Crystal	Symmetry	Case	Theory	Remark	one-third of the trace of the high-frequency dielectric tensor	Mean long-wavelength refractive index
Cd2Mg2STe3	Amm2	-	GGA-PBEsol	doubtful	6.696	2.588
tetragonal CuAcOTe	P4/nmm	(001) plane strained biaxially by +1%	GGA-PBEsol	doubtful	8.706	2.950
monoclinic Y$_2$SeS$_2$	C2/c	-	r²SCAN	-	5.796	2.407
tetragonal Na$_2$Ca$_2$SbBi	P4mm	-	AK13	-	5.502	2.346